Simulation summary

Task: estimate the r²SCAN result for a (100) film of ScAu8Ag2 (about 14 Å thick (on the ordered crystal's own axes)) (remark: doubtful).
Answer: DOS within ~0.2 eV of EF 0.284 states/eV per atom

Task: estimate the HSE06 result for the (110) surface of MgScRhZn in No. 216 (11.3 Å film).
Answer: DOS within ~0.2 eV of EF 0.545 states/eV per atom

Q: What does rMS-RPBEl give for the (101) surface of BaNiSi in No. 129 (11.1 Å film)?
A: The DOS within ~0.2 eV of EF is 0.710 states/eV per atom.

Q: What does HISS give for a (001) film of BaIrAs2 (about 11 Å thick (on the ordered crystal's own axes), with Ni for the outermost Ir)?
A: The DOS within ~0.2 eV of EF is 0.415 states/eV per atom.

Task: estimate the HSE06 result for the (10-11) surface of Pt4Ag in No. 166 (9.5 Å film).
Answer: DOS within ~0.2 eV of EF 0.901 states/eV per atom

Q: What does GGA-PBEsol give for ZrTiSn in No. 189?
A: The DOS within ~0.2 eV of EF is 0.637 states/eV per atom, the GH is 57.06 GPa, the VRH-averaged elastic modulus E is 147.9 GPa, the second-order elastic constant C11 is 197.9 GPa, the second-order elastic constant C12 is 82.20 GPa and the second-order elastic constant C13 is 97.58 GPa.

Task: estimate the HSE06 result for Fe3PtNi3 in No. 107.
Answer: DOS within ~0.2 eV of EF 0.313 states/eV per atom, spin polarisation near the Fermi level -31.94 % and maximum atom-resolved spin moment 3.397 μB

Q: What does WC give for the (10-10) surface of ReB2-type tungsten diboride in No. 194 (10.1 Å film)?
A: The DOS within ~0.2 eV of EF is 0.228 states/eV per atom.

Task: estimate the GGA-PBEsol result for a slab cut parallel to the (100) plane of HfNb2Si2 (about 10 Å thick (on the ordered crystal's own axes), with Ti for the outermost Nb).
Answer: DOS within ~0.2 eV of EF 0.756 states/eV per atom, spin polarisation near the Fermi level -3.05 % and maximum atom-resolved spin moment 0.217 μB

Task: estimate the HSE06 result for Y3ScIn4 in No. 123.
Answer: DOS within ~0.2 eV of EF 0.406 states/eV per atom

Task: estimate the LDA result for a 2D form of tin sesquiselenide in No. 164 (2 layers).
Answer: DOS within ~0.2 eV of EF 0.415 states/eV per atom

Q: What does HSE06 give for a slab cut parallel to the (001) plane of SrPtIn (about 14 Å thick (on the ordered crystal's own axes), with Cu for the outermost Pt)?
A: The DOS within ~0.2 eV of EF is 0.452 states/eV per atom.

Q: What does r²SCAN give for the (110) surface of MgIrRhAl in No. 216 (6.4 Å film) (remark: doubtful)?
A: The DOS within ~0.2 eV of EF is 0.621 states/eV per atom.

Task: estimate the WC result for the (110) surface of Mn4FePtNi4 in No. 83 (18.8 Å film).
Answer: DOS within ~0.2 eV of EF 0.728 states/eV per atom, spin polarisation near the Fermi level -42.28 % and maximum atom-resolved spin moment 4.213 μB

Task: estimate the GGA-PBEsol result for the (100) surface of Y4Al2O in No. 139 (9.1 Å film).
Answer: DOS within ~0.2 eV of EF 0.867 states/eV per atom

Q: What does HSE06 give for the (100) surface of MgPtGa3 in No. 107 (3.8 Å film)?
A: The DOS within ~0.2 eV of EF is 0.367 states/eV per atom.